Crystal; Case; Method; Remark; Initial-state chemical shift of the O 1s binding energy from its mean in the defect-free film [eV]; Change in the atom's initial-state O 1s binding energy on introducing the defect [eV]
a-InGaZnO4 model prepared by cooling at 270 K/ps; "O atom (bonded to 1 In and 2 Ga; 3.81 Å from the defect) at interstitial H (charge -1; as a hydroxyl; nearest metals Ga at 2.3 Å, Ga at 2.8 Å, In at 3.3 Å, In at 3.3 Å and In at 3.6 Å)"; DFT (r2SCAN); "not checked against measurements; a learned potential made the glass; metals trap two of the electrons, and in HSE06 such forms are almost never as stable as charge +1; without the cell's charged background, about 0.2 eV higher per unit of positive charge; with the core hole its sign may differ"; -0.27; -0.04